crystal & symmetry & system & functional & remark & result \\
\hline
Ca3SiO & Imma & (011) surface, ending in half a plane of O over 2 Ca & DFT-r2SCAN & - & surface energy σ 1.2 J/m2 \\
quartz (SiO$_2$) & P3$_2$21 & K interstitial defect adjacent to Zr incorporated on the Si sublattice & PBE0 & - & association energy ($\mathrm{Zr_{Si}}^{0}$ + $\mathrm{K_{i}}^{+1}$ → ($\mathrm{Zr_{Si}}$-$\mathrm{K_{i}}$)$^{+1}$, energy cost of separating the pair) 0.21 eV \\
LN-type ZnTiO$_3$ & - & H interstitial defect & r2SCAN with HSE06 band edges & - & unpaired-electron count n$_{unp}$ at a net charge of +1 0.00; unpaired-electron count n$_{unp}$ at a net charge of 0 1; unpaired-electron count n$_{unp}$ at a net charge of -1 0.00 \\
orthorhombic Cs$_2$WO$_4$ & Pnma & (100) surface plane, top layer Cs, then 3 O, W and CsO & DFT-r2SCAN & - & surface relaxation Δz of the outer Cs atoms (relative to the slab center, outward positive) 0.16 Å \\
rhombohedral Cu$_3$VTe$_3$S & R3m & vacant S site, under the most favorable growth conditions for the defect & r2SCAN with HSE06 band edges & - & formation energy (charge +1, Fermi level at VBM) 2.38 eV; formation energy (charge 0, Fermi level at VBM) 2.87 eV \\
monoclinic SrO$_2$ & C2/c & electron trapped by its own lattice distortion & DFT-r2SCAN & - & trapping energy 2.27 eV; level depth from the CBM (E$_{CBM}$ − E) 3.89 eV; lattice distortion energy 1.62 eV; barrier height for site-to-site hopping 0.48 eV \\
Ge & - & substitutional N adjacent to substitutional As & DFT-HSE06 & - & total magnetisation (charge state 0) 0 μB \\
H-type La2Si2O7 & P-1 & interstitial La & r2SCAN with HSE06 band edges & further charges may be stable & full width at half maximum of the emission band at 300 K for hole capture at charge +2 0.56 eV \\
Ag2CdSnS4 & Pc & Ag vacancy, site 2a at 0.26 0.33 0.75, in the growth that favours it most & r2SCAN+rVV10 with HSE06 band edges & - & formation energy (charge +1, Fermi level at VBM) 1.56 eV; formation energy (charge 0, Fermi level at VBM) 1.36 eV; formation energy (charge -1, Fermi level at VBM) 1.46 eV \\
monoclinic Y$_4$Al$_2$O$_9$ & P2$_1$/c & H interstitial defect & r2SCAN with HSE06 band edges & - & (+1/-1) transition level above the valence band 3.91 eV; (+1/-1) transition level below the conduction band 2.22 eV \\
Te$_{0.259}$Zr$_{0.741}$Se$_2$ & P$\bar{3}$m1 & disordered solid solution & r2SCAN+rVV10 & - & volume 26 Å³ per atom \\
tetragonal BaTiO3 & P4mm & - & DFT-r2SCAN & - & NN Ti–O separation 1.82 Å; NN Ba–O separation 2.79 Å \\